* In$_2$Ca$_2$O$_5$ [#46]: HSE06@PBE calculated band gap E$_g$ 2.39 eV
* Ru3HgC [Pm-3m], -3% uniaxial strain along [110], other dimensions held: r2SCAN (remark: doubtful) spin polarization around the Fermi energy -13.29 %, largest atomic spin magnetic moment 0.736 Bohr magnetons